Calculated properties

gaseous MoO2I2, name: diiododioxomolybdenum by ωB97M-V without VV10//ωB97X-D3(BJ) → electric dipole moment 1.64 D
H/Ru(0001) (θ = 1 ML, fcc hollows), reaction aniline → C6H6N* + H* (by C-H scission), surface cell area 1.01 nm², p = 10 Pa by transition-state theory on rev-vdW-DF2//r²SCAN+rVV10 (remark: this method missed its lab check on sticking probabilities; with estimated vibrations) → log10 of the surface reaction rate constant relative to the adsorbed state, k in s⁻¹, T = 250 °C -6.8
aqueous reaction Si(NH₂)F₂-N(SiH₃)₂ + HF + H₃O⁺ (Si–N cleavage, silicon nitride cluster model), extra explicit H2O: 3, etchant: 1 mol/L, preassociated, mechanism: associative by ωB97M-V/SMD//B3LYP-D4 (remark: this method missed its lab check) → relative electronic energy of the pre-reactive complex (separated reactants set to zero) -46.5 kJ mol⁻¹, ΔE_elec of TS1 (Si–F formation, H transfer) vs. separated reactants -49.7 kJ mol⁻¹, first-intermediate (adduct) electronic energy relative to the free reactants -116.7 kJ mol⁻¹, TS2 electronic energy referenced to the free reactants (Si-O bond-forming step) -97.5 kJ mol⁻¹, INT2 (adduct) electronic energy relative to infinitely separated reactants -126.7 kJ mol⁻¹, electronic energy of the third saddle point (H transfer) relative to the separated-reactant limit -114.1 kJ mol⁻¹
2H-MoS₂ (P6₃/mmc), ruthenium incorporated on the molybdenum sublattice (Ru_Mo), dopant-favourable growth limit, (Δμ_Ru, Δμ_Mo) = (-2.21, -2.97) eV with respect to the elements by r²SCAN+rVV10 with HSE06 band edges (remark: not checked against measurements) → formation energy at the VBM for charge state +2 1.69 eV, formation energy at the VBM for charge state +1 1.71 eV, formation energy at the VBM for charge state 0 2.26 eV, E_form (EF at midgap) 2.26 eV
α-cristobalite SiO₂(101) slab with 4.9 single Si–OH groups per square nanometer of surface, reaction O-SiH2I* + NH2 → O-SiHI* + NH3 (hydrogen abstraction by a radical; following O-H* + SiH2I2 → O-SiH2I* + HI; the grafted Si is bonded to one O of the surface), computational cell spanning 1.63 nm^2 by RPBE//r²SCAN+rVV10 (remark: not checked against measurements) → energy of the separated products relative to the separated reactants -1.04 eV, ΔE (separated reactants → adsorbed products, before desorption) -1.36 eV, desorption energy E_des of the gaseous product 0.32 eV
β-Si3N4 (P63/m), As on Si's site, charge +1, no free-carrier scattering, 1e20 defects/cm³ by PBEsol (partly with r²SCAN force constants) + T-matrix and Boltzmann transport (remark: the same calculation in r2SCAN missed its lab check on dopants that give free carriers; the defect's scattering is probably a little low; this method makes the pure crystal's conductivity far too high) → 300 K lattice thermal conductivity k⊥c 72.7 W/m·K, κL ∥ c at room temperature 139 W/m·K
amorphous Si₂N₂O network, one Ar atom, at one cell's bottleneck, in a ring of 6 Si, 2 N and 4 O atoms, centred 1.97 Å from the nearest atom of the undisturbed glass, closest contact Ar to N 2.38 Å, at the transition state by r²SCAN+rVV10 (remark: a learned potential made the glass) → Ar Bader charge -0.03 e, maximum atomic displacement of the glass 0.46 Å, deformation energy of the glass 1.33 eV
WF₆ on aminated m-HfO₂(001) with 3.8 nm⁻² of bridging NH₂ and 3.8 nm⁻² of bridging OH, 0.95 intact molecules per nm² by r²SCAN+rVV10 (remark: the surface is metastable, as it has a lower form; at best metastable, as a reacted form is lower in r2SCAN+rVV10) → min. d(F–Hf), adsorbate F to surface Hf 2.20 Å, min. d(W–O), adsorbate W to surface O 1.89 Å, shortest H···F hydrogen-bond distance (surface O-H donor) 1.74 Å, largest change in W-F bond length on adsorption 0.227 Å
an O vacancy near the interface of amorphous Al2O3 on amorphous InGaZnO4, 4.2 Å into the amorphous Al2O3 from interface 2, at a site bonded to 3 Al by HISS (remark: one site in one model; shallow levels aren't counted; a lower structure may be missing) → only stable charge state within the gap of amorphous InGaZnO₄ 2 e
gas-phase negative ion formation via e⁻ + PH(CF₃) → P(CF₃)⁻ + H by PBE0-D3(BJ)//ωB97X-D3(BJ) (remark: not checked against measurements) → thermochemical onset at 0 K 1.44 eV
amorphous In-Ga-Zn oxide (In:Ga:Zn = 3:1:2), In atom (bonded to 5 O; 2.41 Å from the defect) at an O vacancy (charge +2; the missing O was bonded to 1 In, 1 Ga and 2 Zn; nearest metals Ga at 1.9 Å, In at 2.4 Å, Zn at 2.4 Å, Zn at 2.9 Å and Zn at 3.0 Å) by DFT (r2SCAN) (remark: not checked against measurements; a learned potential made the glass; includes a lasting rearrangement of the glass; without the cell's charged background, about 0.2 eV higher per unit of positive charge; with the core hole its sign may differ) → initial-state In 1s core-level binding energy shift relative to the In average in the defect-free film 0.15 eV, initial-state In 1s core-level shift (CLS) from the same atom's binding energy in the pristine structure 0.00 eV
cubic RuAl (Pm-3m), tin incorporated on the aluminum sublattice (Sn_Al) by RPBE + defect scattering theory (remark: not checked against measurements) → residual resistivity per atomic percent in the dilute limit 0.246 μΩ cm per at.%
gas-phase reaction SiH3(SMe) → SiH2 + MeSH by ωB97M(2)//PBE0-D3(BJ) (remark: not checked against measurements) → reaction enthalpy at 298 K 277.5 kJ mol⁻¹
gas-phase reaction Ta(NtBu)Et3 → Ta(NtBu)HEt2 + C2H4 by transition-state theory on ωB97M(2)//PBE0-D3(BJ) (remark: not checked against measurements; the saddle lies below the separated products) → log10 of the high-pressure-limit rate constant in s⁻¹ at 200 °C -0.5, log10 of the high-pressure-limit rate constant in s⁻¹ at 300 °C 1.8, log10 of the high-pressure-limit rate constant in s⁻¹ at 400 °C 3.5
amorphous ternary oxide containing indium and gallium in a mole ratio of 1 to 2, O atom (bonded to 3 Ga; 2.55 Å from the defect) at an O vacancy holding two H (charge 0; as two H on metals; the missing O was bonded to 1 In and 2 Ga; nearest metals Ga at 1.9 Å, In at 2.4 Å, In at 3.1 Å, Ga at 3.3 Å and Ga at 3.4 Å) by DFT (r2SCAN) (remark: such values missed their lab check; a learned potential made the glass; includes a lasting rearrangement of the glass) → ¹⁷O quadrupolar coupling constant C_Q 7.54 MHz, asymmetry parameter of the nuclear quadrupole interaction 0.25
a shorted capacitor of wurtzite Al0.67Sc0.33N (0001) between Ta(110) electrodes, 8 cation planes thick, ordered alloy with zigzag chains of the rarer cation, bcc Ta strained to fit the film, single domain, planes counted from the interface that the polarization points away from by r²SCAN+rVV10 (remark: not checked against measurements; the electrode is strained by up to 5.2%; an interface reacted) → out-of-plane polar displacement of cations relative to anions in cation layer 7 0.50 Å, out-of-plane polar displacement of cations relative to anions in cation layer 8 0.50 Å
an adlayer of atomic F on Si/Ti-terminated Ti5Si3(0001), 1.44 nm² cell by optB88-vdW//rev-vdW-DF2 (remark: not checked against measurements; the program warned about an electronic state) → mean energy of formation per adsorbate from F₂(g) at 0.7 per nm² -5.35 eV, mean energy of formation per adsorbate from F₂(g) at 2.1 per nm² -5.34 eV
the reaction SiF2I* → SiFI* + F* on Ni-terminated δ-Ni2Si(100) (axes b < a < c) by RPBE//rev-vdW-DF2 (remark: not checked against measurements; a bond is so stretched that an adsorbate may be little more than its pieces; an adsorbate has partly split) → reaction energy at infinite separation of the adsorbed species 0.64 eV
intermediate in the aqueous cleavage of the Si-Si bond of SiH-Si at a corner of a ten-atom cage cut from silicon and capped with H, as on a (111) face (a cluster model of silicon) by HF, 3 further explicit waters, etchant at 1 mol/L, associative path; at this point: adduct by B3LYP-D4/C-PCM (remark: a structure keeps a stray imaginary mode) → distance between the central Si and the leaving Si 2.346 Å, length of the new Si-F bond 1.959 Å, angle between the newly bound group and the leaving group at the reaction center 89 °
H-passivated Si(001)-(2×1) with one P atom immediately below the reaction site, reaction Si2H6(g) + H* → SiH3* + SiH4(g) (exchange with a surface group; the molecule's Si atom gives one of its own H atoms to the leaving group, and takes the surface's) at a surface Si atom, 2.36 nm² simulation cell by rev-vdW-DF2//r²SCAN+rVV10 (remark: not checked against measurements) → E_ads of the unreacted molecule (negative = bound) -0.34 eV, overall reaction energy, from separated reactants to separated products -0.31 eV, reaction energy ΔE, separated reactants → adsorbed products (before desorption) -0.47 eV, E_des of the gaseous product 0.16 eV
gaseous Mo(C6H6)(CO)3, name: (benzene)tricarbonylmolybdenum by ωB97X-D3(BJ) → smallest molybdenum–carbon internuclear separation (central atom to ligand) 1.984 Å, maximum Mo–C distance (central atom to ligand) 2.323 Å, carbon–molybdenum–carbon angle 88 °, C-Mo-C6H6 angle 127 degrees
a single Cu adatom on Cu(111) with a quarter monolayer of S by transition-state theory on RPBE with r²SCAN+rVV10's prefactor (remark: not checked against measurements; the added element's arrangement is assumed) → site-to-site jump frequency per path along the easiest direction at 25 °C 3500 s⁻¹, site-to-site jump frequency per path along the easiest direction at 100 °C 260000 s⁻¹, site-to-site jump frequency per path along the easiest direction at 250 °C 3.6e+07 s⁻¹, site-to-site jump frequency per path along the easiest direction at 400 °C 5.5e+08 s⁻¹
amorphous Hf₂Si₂O₅N₂ network, reaction Hf-N + NH3 → Hf-NH2 + H-N of one molecule with one Hf-N bond, at one 2.01 Å bond picked for a low transition state and for a low product, with the attacked Hf bonded to 4 O and 2 N, and the leaving N to 2 Si and 1 Hf at angles of 121° and 138° to the bond, before the molecule comes by r²SCAN+rVV10 (remark: a learned potential made the glass) → net atomic charge on the attacked Hf (Bader) 2.55 e, Bader charge q(N) of the leaving atom -2.10 e
yttrium aluminum garnet (Y₃Al₅O₁₂), boron incorporated on the aluminum sublattice (B_Al), 24d Wyckoff site, 4 O neighbors at an average of 1.77 Å, most favourable growth conditions, Δμ_B = -5.15 eV and Δμ_Al = -6.62 eV relative to the elemental phases by r²SCAN with HSE06 band edges (remark: not checked against measurements) → formation energy at the VBM for charge state +2 -0.53 eV, formation energy at the VBM for charge state 0 0.99 eV, formation energy at the VBM for charge state -2 14.47 eV, E_form (EF at midgap) 0.99 eV